DFT results

We ran harmonic transition-state theory on r2SCAN+rVV10//rev-vdW-DF2 on the reaction CH3CH2OH* → CH2CH2OH* + H* on Ir(111) precovered with 2.9 PF3 per nm² (1.03 nm² cell) (remark: the same calculation in rev-vdW-DF2 missed its lab check on clean surfaces' barriers) and found that its log10(kf/s⁻¹) at 200 °C is 6.8, its log10(kf/s⁻¹) at 300 °C is 7.6, its log10(kf/s⁻¹) at 400 °C is 8.2 and its 300 °C reverse rate constant per site at unit coverages, log10(k/s⁻¹) is 5.6. When the dissociation of cyclo[C(CHCO)CHCHCHCH]* into cyclo[C(CH)CHCHCHCH]* and CO* on Rh(100) is calculated with harmonic transition-state theory on r2SCAN+rVV10//rev-vdW-DF2 (remark: the same calculation in rev-vdW-DF2 missed its lab check on barriers), the log10(kf/s⁻¹) at 200 °C is 7.4, the log10(kf/s⁻¹) at 300 °C is 8.5, the log10(kf/s⁻¹) at 400 °C is 9.3 and the 300 °C reverse rate constant per site at unit coverages, log10(k/s⁻¹) is 2.7. We ran harmonic transition-state theory on optB88-vdW//rev-vdW-DF2 on the reaction (CH3)3CNH2* → CH3C(CH2)(CH3)NH2* + H* on Ru(0001) precovered with 9.8 O per nm² (1.02 nm² cell) (remark: the same calculation in rev-vdW-DF2 missed its lab check on clean surfaces' barriers; may be too fast, as any rise to the separated fragments isn't counted) and found that its log10(kf/s⁻¹) at 200 °C is 3.8, its log10(kf/s⁻¹) at 300 °C is 5.3 and its log10(kf/s⁻¹) at 400 °C is 6.4.